DFT results

Calculations on a 2D sheet of VPtS2Se2 (on the lattice of VSnS2Se2) with DFT-PBE yield an E_vac − EF of 5.65 eV. With DFT-PBE, we obtain for a 2D sheet of ordered Ta0.5Nb0.5MoSe4 (+1.5% uniaxial strain in its plane, at right angles to a shortest lattice vector, other dimensions held) an E_vac − EF of 5.46 eV. Calculations on a 2D sheet of NbSSe with DFT-PBE (remark: doubtful) yield an E_vac − EF of 5.63 eV. Calculations on a 2D sheet of MoTiSe4 with DFT-PBEsol yield an E_vac − EF of 5.05 eV.